When BaSiF6 (Fm-3m) is calculated with B1WC, the calculated bandgap is 9.00 eV.
We ran GGA-PBEsol on TiNb2CN2 (I4/mmm) (remark: without LO-TO splitting) and found that its top zone-centre optical mode is 722 1/cm.
When platinum trifluoride (PtF3) (R-3c) is calculated with PET-OMat-S (machine-learned potential), the average volume per atom is 14.2 Å³ per atom.
We ran PET-OMat-S (machine-learned potential) on VRh2Cu (Ama2) and found that its average volume per atom is 13.3 Å³ per atom.